cleavage of the Si–O bond in the Zr silicate model cluster SiF₃-OZr(OH)₃ by aqueous HF in the presence of H₃O⁺, reactants plus 3 explicit H2O, preformed etchant complex conc. 1 M, associative mechanism
functional: r2SCAN-D4/SMD//B3LYP-D4
remark: this method missed its lab check; the change with temperature is unreliable; the metal has fewer neighbors than in many solids, so may react far more easily than its film; the metal may hold too few waters; forms with a further bridge, which can be much lower, were left out
log10 of the reaction rate per bond in 1/s from the Eyring equation at 80 °C with the preassociated etchant complex at 1 M: 6.8

Pd/o-Hf₀.₅Zr₀.₅O₂/Pd stack in short circuit ((001)-oriented Pca2_1 film, (111)-oriented metal), single-domain ordered-alloy film of 8 cation layers, abrupt interfaces, fcc-Pd coherently strained to the film, cubic fluorite as the polarization reference
functional: r2SCAN+rVV10
remark: the same calculation in HSE06 missed its lab check; the electrode is strained by up to 5.4%
φBn at the interface where P points from the electrode into the film: 2.35 eV
electron Schottky barrier height with polarization pointing toward the interface: 3.01 eV
p-type Schottky barrier with polarisation pointing away from the interface: 2.26 eV
hole barrier Φh at the interface with positive bound polarization charge: 1.60 eV

amorphous In-Zn-O with In:Zn = 1:2, O atom (bonded to 2 In and 1 Zn; to 3 In and 1 Zn without the defect; 3.26 Å from the defect) at an O vacancy (charge 0; the missing O was bonded to 2 In and 2 Zn; nearest metals In at 1.7 Å, Zn at 2.1 Å, Zn at 2.4 Å, In at 2.6 Å and Zn at 3.2 Å)
functional: r2SCAN meta-GGA
remark: such values missed their lab check; a learned potential made the glass; it may ionize in a larger cell; the sign means little, as η is near 1
NQCC C_Q for ¹⁷O: -1.80 MHz
quadrupolar asymmetry parameter ηQ: 0.98

amorphous In-Zn-O with In:Zn = 1:1, O atom (bonded to 3 In and 1 Zn; 3.18 Å from the defect) at interstitial H (charge +1; as a hydroxyl; nearest metals Zn at 2.5 Å, Zn at 2.6 Å, Zn at 2.6 Å, In at 2.6 Å and In at 2.8 Å)
functional: r2SCAN meta-GGA
remark: such values missed their lab check; a learned potential made the glass
NQCC C_Q for ¹⁷O: -2.96 MHz
quadrupolar asymmetry parameter ηQ: 0.81

beta-gallium(III) oxide, defect pair of a Zn atom occupying a Ga lattice site and a Cl atom occupying an O lattice site (ZnGa–ClO), charge +1, spin 1/2, on the Ga site with 4 O at a mean 1.84 Å and the O site with 3 Ga at a mean 1.91 Å, about C1 symmetry, nucleus: Ga with 6 O at 1.92 to 2.08 Å, 2.01 Å from the atom with the most spin
functional: HSE06 hybrid DFT
remark: the isotropic part lacks core polarization
⁶⁹Ga isotropic hyperfine coupling: -48.1 MHz
b(⁶⁹Ga) (axial hf term, A∥ = a + 2b): -0.15 MHz

disilicon dinitride oxide (#36), defect pair of a P atom occupying a Si lattice site and a P atom occupying a Si lattice site (PSi–PSi), charge -1, spin 1/2, about C1 symmetry, nucleus: O with 1 P at 1.62 Å and 1 Si at 1.64 Å, 1.62 Å from the atom with the most spin
functional: r2SCAN on HSE06 geometries
remark: this charge is never the stable one
¹⁷O quadrupole coupling constant: -5.38 MHz
Voronoi atomic spin population ρ: 0.091 electrons

an As dangling bond (backed by two Ga and one As) with added F near the interface of Al2O3 on As-terminated GaAs(001), 1.2 Å into the GaAs from interface 2, the lower As-terminated (001) face of GaAs against Al2O3
functional: TASK
remark: one site in one model; shallow levels aren't counted; a lower structure may be missing; the passivant doesn't stay bonded at the defect; the defect moves or rebonds away from this site; its depth differs with its charge
stable defect charge at EF − EV = 0, with EV that of GaAs: 0.00 e
q(EF = E_CBM), GaAs: -2 e

ZnSnO₃ glass, reaction Zn-O + NH3 → Zn-NH2 + H-O of one molecule with one Zn-O bond, at one 1.96 Å bond picked for a low product, with the attacked Zn bonded to 4 O, and the leaving O to 3 Zn and 1 Sn at angles of 98°, 109° and 148° to the bond
functional: r2SCAN on r2SCAN+rVV10 geometries
remark: barely checked against measurements; a learned potential made the glass; other bonds change too; probably about 0.2 eV too low, to judge by coupled cluster on molecules; the search is unsure in glasses with a metal; includes the molecule's move from another atom, where it may react more easily; the attacked bond doesn't fully break
barrier to reaction from the molecule's energetically most favourable state beside the bond: 1.12 eV

Mn monomer at a close-packed step on Ni(100)
functional: transition-state theory on RPBE
remark: the same calculation in r2SCAN+rVV10 missed its lab check on barriers
terrace diffusion hop rate per path at 25 °C: 29000 s⁻¹
terrace diffusion hop rate per path at 100 °C: 1.2e+06 s⁻¹
terrace diffusion hop rate per path at 250 °C: 8.3e+07 s⁻¹
terrace diffusion hop rate per path at 400 °C: 8.7e+08 s⁻¹

In₂O₃ in the amorphous phase, In atom (bonded to 4 O at 2.04 to 2.10 Å), sample 5, generated by quenching, no defect introduced
functional: LAK on r2SCAN geometries
remark: such values missed their lab check, which had only other elements; a learned potential made the glass
QCC C_Q for In-115: 249 MHz

amorphous Ga-Zn-O with Ga:Zn = 1:1, Ga atom (neighbours O at 1.87, 1.89, 1.92, 1.95 and 2.19 Å; nearest metal Zn at 2.85 Å; 4.44 Å from the defect) at an O vacancy holding one H (charge 0; as H on metal; the missing O was bonded to 2 Ga and 1 Zn; nearest metals Ga at 1.8 Å, Ga at 1.8 Å, Ga at 3.5 Å, Zn at 3.6 Å and Zn at 3.6 Å)
functional: HSE06 on r2SCAN geometries
remark: not checked against measurements; a learned potential made the glass; this method's Ga and In couplings were 30 to 70% too small in two measured radicals; the isotropic part lacks core polarization; this form is never the stable one in HSE06
⁶⁹Ga isotropic HFC constant: 41.8 MHz
principal hyperfine parameter Aii(⁶⁹Ga), smallest by absolute value: 40.6 MHz
principal ⁶⁹Ga hyperfine coupling constant of intermediate magnitude: 41.0 MHz
⁶⁹Ga hyperfine principal value (largest in magnitude): 43.7 MHz

(111) face of TiN with a full O adlayer, one-third H-capped, occupying the positions of the missing next N layer, C atom (in C2H6Al; bonded to 3 H and Al; C-Al 1.95 Å) of the adsorbed product of the step O-H* + AlMe3 → O-AlMe2* + CH4, adsorbed at an areal density of 1.08/nm²
functional: r2SCAN on r2SCAN+rVV10 geometries
remark: an idealized termination; the product may have lower forms; the hole is probably overscreened in this small cell
Bader charge on core-ionised C, counting the hole's positive charge: -1.35 e
adsorbate Bader electron gain in the core-hole state (overstates charge transfer): 0.18

bare Pt(111), ordered monolayer of the carboxylic acid C11H5F17O2 (R-COOH → RCOO* + ½ H2, R = 1H,1H,2H,2H-perfluorodecyl), 3.75 molecules per nm², 1 per cell
functional: optB88-vdW on rev-vdW-DF2 geometries
remark: this kind of calculation missed its lab check; such changes were mostly too negative; noisy by about 0.05 eV
work function shift relative to the uncoated surface: 0.18 eV

an extra Ag atom in hydrogenated amorphous silicon carbide (SiC:H) with 42% H, charge +1, mean over cells
functional: r2SCAN meta-GGA
remark: not checked against measurements; the glass is a bond-switching model
Em for migration 10 Å away from the lowest-energy site: 0.80 eV

amorphous Ga-Zn-O with Ga:Zn = 2:1, random O atom, no defects introduced
functional: r2SCAN with half a core hole
remark: such values missed their lab check; a learned potential made the glass
1σ scatter in the centre of gravity of the oxygen K-edge absorption among 64 sites: 0.22 eV
O K-edge XAS centroid (528–548 eV, 1 eV broadening, calibrated to the measured ZnO peak), averaged over the 30 sites bonded to 2 Ga and 1 Zn: 539.19 eV
O K-edge XAS centroid (528–548 eV, 1 eV broadening, calibrated to the measured ZnO peak), averaged over the 4 sites bonded to 2 Ga and 2 Zn: 539.20 eV
O K-edge XAS centroid (528–548 eV, 1 eV broadening, calibrated to the measured ZnO peak, averaged over the 18 O sites bonded to 3 Ga): 539.36 eV
O K-edge XAS centroid (528–548 eV, 1 eV broadening, calibrated to the measured ZnO peak), averaged over the 7 sites bonded to 1 Ga and 2 Zn: 539.06 eV
O K-edge XAS centroid (528–548 eV, 1 eV broadening, calibrated to the measured ZnO peak), averaged over the 4 sites bonded to 1 Ga and 3 Zn: 539.04 eV

Al vacancy close to the Si₃N₄/Al₀.₂₅Ga₀.₇₅N interface for the two polar orientations of Al₀.₂₅Ga₀.₇₅N, 3.9 Å deep in Al₀.₂₅Ga₀.₇₅N from interface 2, the N-polar (0001̄) face of Al₀.₂₅Ga₀.₇₅N in contact with Si₃N₄, 4-fold N coordinated
functional: HISS
remark: one site in one model; a nearby site is lower; a lower state of another sort isn't counted; the defect moves or rebonds away from this site; not converged with the cell's size; the same calculation in HSE06 missed its lab check
(-2/-3) charge transition level above the VBM of Al₀.₂₅Ga₀.₇₅N: 2.92 eV